Calculated properties

1. silicon-rich amorphous SiN:H containing 13 at.% hydrogen (modeled as Si52N56H16), reaction Si-H + HCl → Si-Cl + H2 of one molecule with one Si-H bond, lowest obtained in a survey of bonds of the same type: r²SCAN on r²SCAN+rVV10 geometries (remark: the same calculation in r2SCAN+rVV10 missed its lab check on reaction energies; the glass is a bond-switching model) E_products − E_reactants (free molecule and empty glass as reactants, byproduct removed to the gas phase) -1.09 eV
2. elementary step MoO2I2* → MoOI2* + O* on Al-covered Mo(321) with 5.4 preadsorbed Al atoms per nm², surface cell area 1.11 nm²: rev-vdW-DF2 (remark: this method missed its lab check on clean surfaces' barriers; it may split as it lands) E_TS − E_IS, with the adsorbed reactant as initial state 0.33 eV
3. Y (space group P63/mmc, #194), (01-12) surface plane, bulk cleaved between atomic layers separated by 1.42 Å, 17.0 Å slab, 1×1 in-plane cell, outermost Y after relaxation: r²SCAN (remark: a lower, probably false magnetic state was set aside) outward displacement from the ideal bulk position -0.18 Å, in-plane shift Δr_∥ from the bulk lattice site 0.29 Å, nearest-neighbour Y-Y distance 3.437 Å
4. bare β-Si3N4(0001), surface Si atom (bonded to 3 N, and to O of the adsorbate; 0.2 Å below the adsorbate-free surface's top heavy atom) beside reacted HCOOH (split into OH (on Si) and CHO (on N and Si)), coverage 0.67 per nm²: r²SCAN ΔSCF on r²SCAN+rVV10 geometries (remark: its lab check passed, but had no case like this; the surface is metastable, as it has a lower form; other products may be lower) Si 2p3/2 binding energy (referenced to the vacuum level of the adsorbate-free surface, calibrated to one measured line) 107.94 eV, silicon 2p3/2 core-electron binding energy shift (ΔCEBE) from the same level in the substrate 1.13 eV, initial-state component of the Si 2p3/2 binding energy shift with respect to the substrate line 0.84 eV, core-hole screening contribution to the Si 2p3/2 BE shift relative to the substrate signal 0.29 eV
5. SiMe4 adsorbed on bare Al(111), molecular adsorption, coverage 0.91 nm⁻²: vdW-DF2 (remark: the same calculation in r2SCAN+rVV10 missed its lab check) electronic adsorption energy ΔE_ads, exothermic negative -0.35 eV
6. bilayer of boron phosphide on MoSSe (S-Mo-Se from the bottom) in AbA Cb stacking, anion positions in capital letters, lowest plane first, strained to remove the lattice mismatch: LDA (remark: not checked against measurements) absolute VBM position (referenced to the vacuum above) -5.149 eV, conduction band minimum relative to the top vacuum level -4.572 eV
7. polar orthorhombic (Pca21) HfO2 with Ca on 3.12% of the cation sites, compensating vacancies on 1.56% of the O sites and uncompensated vacancies on 3.12% of the O sites, stress-free, one quasi-random Hf31CaO61 cell, single domain, axis 1 the long one and 3 along the polarization as counted from fluorite: LDA (remark: not checked against measurements) elastic stiffness constant C44 88 GPa, elastic stiffness constant C55 90 GPa, elastic stiffness constant C66 127 GPa
8. Si-O bond breaking by aqueous HF/HCl etchant in the Si(CH3)2(OH)-OSi(OH)3 cluster model of low-k carbon-doped oxide, reactants plus 3 explicit H2O, preformed etchant complex conc. 1 M, associative mechanism: r²SCAN-D4/SMD//B3LYP-D4 (remark: this method missed its lab check) G_rel of the reactant complex (RC) at 25 °C, with the infinitely separated reactants set to zero -3.2 kJ/mol, ΔG_TS1 vs. isolated reactants (Si–F bond making plus 2 H transfers, T = 25 °C) 41.3 kJ/mol, G_rel of the intermediate (adduct, 25 °C, separated reactants as reference) 41.2 kJ/mol, free energy at 25 °C of the transition state TS2 for Si–O cleavage with 2-fold H transfer relative to the reactants at infinite separation 50.9 kJ/mol, ΔG_PC relative to isolated reactants (T = 25 °C) -11.3 kJ/mol
9. amorphous indium gallium zinc oxide with an atomic ratio of In:Ga:Zn = 2:1:3, In atom (bonded to 5 O; to 6 O without the defect; 2.32 Å from the defect) at an O vacancy (charge +2; the missing O was bonded to 2 In and 2 Zn; nearest metals Zn at 2.1 Å, In at 2.3 Å, In at 2.3 Å, Zn at 2.4 Å and Zn at 3.5 Å): HSE06 on r²SCAN geometries (remark: such values missed their lab check, which had only other elements; a learned potential made the glass) ¹¹⁵In quadrupolar coupling constant C_Q 293 MHz
10. Ge(111) capped by a monolayer of Br, one on each topmost Ge, etch step (*Ge)3GeBr + H2O(g) + H2O(g) → (*Ge)3Ge(OH) + HBr(g) + H2O(g) (H2O replacing Br, with a second H2O as the proton's relay), 1.25 nm² surface cell: HSE06-D3(BJ)//r²SCAN+rVV10 (remark: not checked against measurements) ΔE_co-ads of the two molecules prior to reaction (negative means binding) -0.48 eV, reaction energy from the separated reactants to the separated products 0.86 eV, reaction energy from the separated reactants to the adsorbed products, before desorption 0.06 eV, desorption energy (E_des) of both product molecules 0.80 eV
11. amorphous In-Ga-O with In:Ga = 1:2, Ga atom (neighbours O at 1.83, 1.84 and 1.87 Å; H at 1.62 Å; nearest metal Ga at 3.00 Å; 1.44 Å from the defect) at an O vacancy holding one H (charge -1; as H on metal; the missing O was bonded to 1 In and 3 Ga; nearest metals Ga at 1.4 Å, Ga at 2.0 Å, Ga at 2.3 Å, In at 3.1 Å and Ga at 3.3 Å): LAK ΔSCF on r²SCAN geometries (remark: not checked against measurements; a learned potential made the glass; metals trap two of the electrons, and in HSE06 such forms are almost never as stable as charge +1; without the cell's charged background, about 0.2 eV higher per unit of positive charge) gallium 2p core-level binding energy minus its mean value in the film without defects 0.08 eV
12. F-modified MgO(100) (O → 2 F, 8.5 per nm²), initially bare, recoil ejection of MgF4 from the surface, kick along the outward normal to the group MgF4 as a whole with ligands that it shared with its neighbours, which has 1 Mg-O and 6 F-Mg bonds to the surface and whose Mg is outermost, 1.41 nm² cell at 0 K: r²SCAN (remark: not checked against measurements) energy cost of removing a neutral MgF4 group with both fragment and surface held rigid 18.42 eV